{"formula": "van der Waals stack of 4 MoS2 monolayers in the sequence AbA–BaB–AbA–BaB", "case": "stacking notation starts at the bottom, capitals mark anions", "xc": "optB86b-vdW", "remark": "not checked against measurements", "lattice constant set equal to that of the freestanding monolayer [Å]": 3.161, "layer-layer binding energy per vdW interface [meV Å⁻²]": 25.33, "ΔV (top vacuum − bottom vacuum) [mV]": 0.0, "out-of-plane 2D polarisation (positive upwards) [pC/m]": 0.000}
{"formula": "monolayer Ga2S3 in the α-In2Se3 structure", "case": "relaxed from an initially polar configuration at a biaxial strain of +2%, lower cations in fourfold and upper cations in sixfold coordination", "xc": "GGA-PBEsol", "remark": "not checked against measurements", "lattice parameter a [Å]": 3.658, "vertical centre-to-centre distance between the highest and lowest atoms [Å]": 5.84, "height of the middle anion above the metals' mean [Å]": 0.344, "out-of-plane 2D polarisation (positive upwards) [pC/m]": -12.63, "electrostatic potential offset of the upper vacuum from the lower vacuum [V]": -1.426, "mean in-plane 2D stress (positive if tensile) [N/m]": 2.71}
{"formula": "parallel-oriented WSe2 bilayer during a lateral shift of its top layer from AbA BcB to AbA CaC stacking", "case": "ε_biaxial = +1%, registry given bottom first, anions in caps", "xc": "r²SCAN+rVV10", "remark": "not checked against measurements", "strained lattice constant a (fixed at the isolated layer's value at this strain) [Å]": 3.336, "change in the electrostatic potential step (top vacuum minus bottom vacuum) [mV]": 101.0, "switchable 2D polarization (half the absolute change in out-of-plane dipole moment per unit area) [pC/m]": 0.447, "interlayer binding energy [meV Å⁻²]": 21.01, "E_barrier for interlayer sliding [meV per unit cell]": 15.12, "sliding energy barrier per unit area [meV Å⁻²]": 1.568}
{"formula": "3-layer stack of BN in Ab Bc Ab stacking", "case": "stacking notation starts at the bottom, capitals mark anions", "xc": "rev-vdW-DF2", "remark": "not checked against measurements", "lattice constant set equal to that of the freestanding monolayer [Å]": 2.509, "layer-layer binding energy per vdW interface [meV Å⁻²]": 20.81, "ΔV (top vacuum − bottom vacuum) [mV]": 0.0, "out-of-plane 2D polarisation (positive upwards) [pC/m]": 0.000}
{"formula": "a bilayer of H-MoSTe (Te-Mo-S from the bottom) on WSe2 sliding from AbA BaB to AbA CbC stacking", "case": "sites lettered from the bottom, anions in capitals, strained to a common lattice", "xc": "optB86b-vdW", "remark": "not checked against measurements", "lattice parameter a [Å]": 3.317, "change in the electrostatic potential step (top vacuum minus bottom vacuum) [mV]": 28.9, "switchable 2D polarization (half the absolute change in out-of-plane dipole moment per unit area) [pC/m]": 0.128}
{"formula": "a parallel bilayer of H-MoTe2 sliding from AbA BcB to AbA CaC stacking", "case": "under a vertical pressure of 1 GPa, sites lettered from the bottom, anions in capitals", "xc": "optB86b-vdW", "remark": "not checked against measurements", "lattice constant set equal to that of the freestanding monolayer [Å]": 3.518, "change in the electrostatic potential step (top vacuum minus bottom vacuum) [mV]": 142.6, "switchable 2D polarization (half the absolute change in out-of-plane dipole moment per unit area) [pC/m]": 0.631, "2D stiffness coefficient C11 of a single layer [N/m]": 89.4, "2D stiffness coefficient C12 of a single layer [N/m]": 19.7}
{"formula": "a 5-layer stack of WS2 in AbA BaB AcA CbC BcB stacking", "case": "sites lettered from the bottom, anions in capitals", "xc": "rev-vdW-DF2", "remark": "not checked against measurements", "lattice constant set equal to that of the freestanding monolayer [Å]": 3.170, "layer-layer binding energy per vdW interface [meV Å⁻²]": 22.71, "ΔV (top vacuum − bottom vacuum) [mV]": -122.4, "out-of-plane 2D polarisation (positive upwards) [pC/m]": -1.084}
{"formula": "a stack of α-In2Se3-type Ga2Se3 (fourfold side down), α-In2Se3-type Ga2Se3 (fourfold side up) and α-In2Se3-type Ga2Se3 (fourfold side down) (bottom to top) in AbBcA BcAaB AbBcA stacking", "case": "sites lettered from the bottom, anions in capitals", "xc": "rev-vdW-DF2", "remark": "not checked against measurements", "lattice constant set equal to that of the freestanding monolayer [Å]": 3.808, "layer-layer binding energy per vdW interface [meV Å⁻²]": 16.88, "ΔV (top vacuum − bottom vacuum) [mV]": -1103.4, "out-of-plane 2D polarisation (positive upwards) [pC/m]": -9.770}
{"formula": "bilayer α-In2Se3 (tetrahedral sides facing away from each other) sliding from AbBcA BaCcB to AbBcA CbAaC stacking", "case": "vertical pressure Pz = 8 GPa, site labels in bottom-up order, uppercase anions", "xc": "optB86b-vdW", "remark": "not checked against measurements; a layer's own planes slip at some shifts, so it may keep its form only by symmetry; the stacking is a saddle in r2SCAN+rVV10 once the layers' own planes may shear", "lattice constant set equal to that of the freestanding monolayer [Å]": 4.047}
{"formula": "a 3-layer stack of MoSi2N4 in AbBcBbA BcCaCcB AbBcBbA stacking", "case": "sites lettered from the bottom, anions in capitals", "xc": "rev-vdW-DF2", "remark": "not checked against measurements", "lattice constant set equal to that of the freestanding monolayer [Å]": 2.903, "layer-layer binding energy per vdW interface [meV Å⁻²]": 22.91, "ΔV (top vacuum − bottom vacuum) [mV]": 0.0, "out-of-plane 2D polarisation (positive upwards) [pC/m]": 0.000}
{"formula": "an antiparallel bilayer of WSi2N4 on MoSi2N4 sliding from AbBcBbA BaAcAaB to AbBcBbA CbBaBbC stacking", "case": "sites lettered from the bottom, anions in capitals, strained to a common lattice", "xc": "DFT-LDA", "remark": "not checked against measurements", "lattice parameter a [Å]": 2.882, "change in the electrostatic potential step (top vacuum minus bottom vacuum) [mV]": 0.4, "switchable 2D polarization (half the absolute change in out-of-plane dipole moment per unit area) [pC/m]": 0.002, "sliding barrier (out of AbBcBbA BaAcAaB stacking) [meV per unit cell]": 39.79, "sliding barrier per area (out of AbBcBbA BaAcAaB stacking) [meV/Å²]": 5.532, "sliding barrier (out of AbBcBbA CbBaBbC stacking) [meV per unit cell]": 0.21}
{"formula": "a 5-layer stack of MoSe2 in AbA BcB AbA BcB AbA stacking", "case": "sites lettered from the bottom, anions in capitals", "xc": "optB86b-vdW", "remark": "not checked against measurements", "lattice constant set equal to that of the freestanding monolayer [Å]": 3.291, "layer-layer binding energy per vdW interface [meV Å⁻²]": 24.97, "ΔV (top vacuum − bottom vacuum) [mV]": 0.0, "out-of-plane 2D polarisation (positive upwards) [pC/m]": 0.000}
{"formula": "MoSe2/WSe2/WSe2 van der Waals heterostructure (bottom/middle/top) in the AbA/BaB/AcA configuration", "case": "stacking written from the bottom layer up, anion sites capitalized, lattice mismatch fully accommodated by strain", "xc": "r²SCAN+rVV10", "remark": "not checked against measurements", "lattice parameter a [Å]": 3.303, "equibiaxial strain in the MoSe2 layer [%]": 0.02, "equibiaxial strain in the WSe2 layer [%]": -0.01, "layer-layer binding energy per vdW interface [meV Å⁻²]": 21.86, "ΔV (top vacuum − bottom vacuum) [mV]": -12.5, "out-of-plane 2D polarisation (positive upwards) [pC/m]": -0.111}
{"formula": "parallel-stacked heterobilayer of HfSe2 on GaSe sliding from the AbbA BcA to the AbbA CaB configuration", "case": "stacking written from the bottom layer up, anion sites capitalized, lattice mismatch fully accommodated by strain", "xc": "r²SCAN+rVV10", "remark": "not checked against measurements", "lattice parameter a [Å]": 3.750, "equibiaxial strain in the GaSe layer [%]": -0.03, "equibiaxial strain in the HfSe2 layer [%]": 0.04, "change in the electrostatic potential step (top vacuum minus bottom vacuum) [mV]": 79.5, "switchable 2D polarization (half the absolute change in out-of-plane dipole moment per unit area) [pC/m]": 0.352, "interlayer binding energy (in AbbA BcA stacking) [meV/Å²]": 16.20}
{"formula": "parallel SnS2 (top)/HfS2 (bottom) bilayer along the AbC AbC → AbC BcA sliding path", "case": "stacking written from the bottom layer up, anion sites capitalized, lattice mismatch fully accommodated by strain", "xc": "rev-vdW-DF2", "remark": "not checked against measurements", "lattice parameter a [Å]": 3.645, "change in the electrostatic potential step (top vacuum minus bottom vacuum) [mV]": -24.4, "switchable 2D polarization (half the absolute change in out-of-plane dipole moment per unit area) [pC/m]": 0.108}
{"formula": "a bilayer of WSSe (S-W-Se from the bottom) on MoSSe (Se-Mo-S from the bottom) sliding from AbA BaB to AbA CbC stacking", "case": "sites lettered from the bottom, anions in capitals, strained to a common lattice", "xc": "DFT-LDA", "remark": "not checked against measurements", "lattice parameter a [Å]": 3.186, "change in the electrostatic potential step (top vacuum minus bottom vacuum) [mV]": 5.1, "switchable 2D polarization (half the absolute change in out-of-plane dipole moment per unit area) [pC/m]": 0.023, "interlayer sliding barrier starting from the AbA BaB configuration [meV per unit cell]": 25.55, "area-normalised barrier to interlayer sliding from AbA BaB stacking [meV Å⁻²]": 2.906, "sliding energy barrier from AbA CbC stacking [meV per unit cell]": 7.77}
{"formula": "4-layer stack of InSe in AbbA CaaC AccA CbbC stacking", "case": "stacking notation starts at the bottom, capitals mark anions", "xc": "DFT-LDA", "remark": "not checked against measurements", "lattice constant set equal to that of the freestanding monolayer [Å]": 3.951, "ΔV (top vacuum − bottom vacuum) [mV]": 0.0, "out-of-plane 2D polarisation (positive upwards) [pC/m]": 0.000}
{"formula": "a 3-layer stack of GaS in AbbA BccB CaaC stacking", "case": "sites lettered from the bottom, anions in capitals", "xc": "DFT-LDA", "remark": "not checked against measurements", "lattice constant set equal to that of the freestanding monolayer [Å]": 3.532, "ΔV (top vacuum − bottom vacuum) [mV]": -46.3, "out-of-plane 2D polarisation (positive upwards) [pC/m]": -0.410}
{"formula": "parallel bilayer of ZrSe2 sliding from AbC AbC to AbC BcA stacking", "case": "stacking notation starts at the bottom, capitals mark anions", "xc": "r²SCAN+rVV10", "lattice constant set equal to that of the freestanding monolayer [Å]": 3.791}
{"formula": "3-layer stack of WSi2N4 in AbBcBbA BcCaCcB CbBaBbC stacking", "case": "stacking notation starts at the bottom, capitals mark anions", "xc": "r²SCAN+rVV10", "lattice constant set equal to that of the freestanding monolayer [Å]": 2.895}
{"formula": "bilayer HfS2 in antiparallel alignment as it slides from the AbC AcB to the AbC BaC configuration", "case": "vertical pressure Pz = 8 GPa, site labels in bottom-up order, uppercase anions", "xc": "optB86b-vdW", "remark": "not checked against measurements", "lattice constant set equal to that of the freestanding monolayer [Å]": 3.612, "change in the electrostatic potential step (top vacuum minus bottom vacuum) [mV]": -20.5, "switchable 2D polarization (half the absolute change in out-of-plane dipole moment per unit area) [pC/m]": 0.091, "2D stiffness coefficient C11 of a single layer [N/m]": 84.6, "2D stiffness coefficient C12 of a single layer [N/m]": 14.8}
{"formula": "bilayer of H-MoSTe (Te-Mo-S from the bottom) on MoSe2 sliding from AbA BaB to AbA CbC stacking", "case": "stacking written from the bottom layer up, anion sites capitalized, lattice mismatch fully accommodated by strain", "xc": "r²SCAN+rVV10", "remark": "not checked against measurements", "lattice parameter a [Å]": 3.325, "equibiaxial strain in the MoSe2 layer [%]": 0.69, "biaxial strain of the H-MoSTe (Te-Mo-S from the bottom) layer [%]": -0.73, "magnitude of the electrostatic potential step across a lone H-MoSTe layer on this lattice [V]": 1.536, "change in the electrostatic potential step (top vacuum minus bottom vacuum) [mV]": 20.4, "switchable 2D polarization (half the absolute change in out-of-plane dipole moment per unit area) [pC/m]": 0.090}
{"formula": "an antiparallel bilayer of GaS on H-MoTe2 sliding from AbA BaaB to AbA CbbC stacking", "case": "sites lettered from the bottom, anions in capitals, strained to a common lattice", "xc": "r²SCAN+rVV10", "remark": "not checked against measurements", "lattice parameter a [Å]": 3.557, "biaxial strain of the H-MoTe2 layer [%]": 0.59, "equibiaxial strain in the GaS layer [%]": -0.54, "change in the electrostatic potential step (top vacuum minus bottom vacuum) [mV]": 13.0, "switchable 2D polarization (half the absolute change in out-of-plane dipole moment per unit area) [pC/m]": 0.058, "interlayer binding energy (in AbA BaaB stacking) [meV/Å²]": 17.85}
{"formula": "bilayer of α-In2Se3-type In2S3 (fourfold side up) on α-In2Se3-type In2S3 (fourfold side down) sliding from AbBcA BaCcB to AbBcA CbAaC stacking", "case": "stacking notation starts at the bottom, capitals mark anions", "xc": "rev-vdW-DF2", "remark": "not checked against measurements; a layer's own planes slip at some shifts, so it may keep its form only by symmetry", "lattice constant set equal to that of the freestanding monolayer [Å]": 3.891, "change in the electrostatic potential step (top vacuum minus bottom vacuum) [mV]": -21.7, "switchable 2D polarization (half the absolute change in out-of-plane dipole moment per unit area) [pC/m]": 0.096}